Calculated properties

Calculations on Hf3Dy5N8 [R-3m, rhombohedral] with r2SCAN yield a shear modulus of 159 GPa and a Young's modulus of 382 GPa.

With r2SCAN, we obtain for GdZrCu4Si4 [P4/mmm] a shear modulus of 80 GPa and a Young's modulus of 202 GPa.